First-principles data

compound & space group & system & functional & remark & result \\
\hline
diamond-cubic Ge & Fd-3m & Te on Ge's site, neutral, 1e20 defects/cm³ & HSE06 (partly with r²SCAN force constants) + T-matrix and Boltzmann transport & the same calculation in r2SCAN missed its lab check; from a small supercell, whose images affect the defect strongly; the force constants are rough & mode-averaged phonon-defect scattering rate at 0.5 THz with only the interatomic force constants (IFCs) perturbed 0.076 ns⁻¹; mode-averaged phonon-defect scattering rate at 1 THz with only the interatomic force constants (IFCs) perturbed 1.4 ns⁻¹; mode-averaged phonon-defect scattering rate at 1.5 THz with only the interatomic force constants (IFCs) perturbed 10 ns⁻¹; mode-averaged phonon-defect scattering rate at 2 THz with only the interatomic force constants (IFCs) perturbed 50 ns⁻¹; mode-averaged phonon-defect scattering rate at 3 THz with only the interatomic force constants (IFCs) perturbed 29 ns⁻¹; mode-averaged phonon-defect scattering rate at 4 THz with only the interatomic force constants (IFCs) perturbed 14 ns⁻¹ \\
amorphous In-Ga-Zn oxide (In:Ga:Zn = 1:3:2) & - & In atom (bonded to 6 O at 2.08 to 2.42 Å), defect-free, quenched sample 8 & r²SCAN & such values missed their lab check, which had only other elements; a learned potential made the glass & ¹¹⁵In quadrupolar coupling constant C_Q -109 MHz; asymmetry parameter η of the electric field gradient tensor 0.81 \\
gaseous GaH & - & name: gallium monohydride & binary-encounter-Bethe (BEB) theory on G0W0 levels//ωB97X-D3(BJ) & not checked against measurements & electron-impact ionisation rate coefficient for Maxwellian electrons at kT = 2 eV 4.6e-16 m³/s; electron-impact ionisation rate coefficient for Maxwellian electrons at kT = 3 eV 2.5e-15 m³/s; electron-impact ionisation rate coefficient for Maxwellian electrons at kT = 5 eV 1.1e-14 m³/s; electron-impact ionisation rate coefficient for Maxwellian electrons at kT = 10 eV 4.3e-14 m³/s \\
Ga on Al's site near the interface of amorphous Al2O3 on amorphous In3GaZn2O8 & - & 1.2 Å into the amorphous Al2O3 from interface 2, at a site bonded to 4 O & TASK & one site in one model; shallow levels aren't counted & stable charge state q for any E$_{F}$ in the a-In$_{3}$GaZn$_{2}$O$_{8}$ gap 0.00 e \\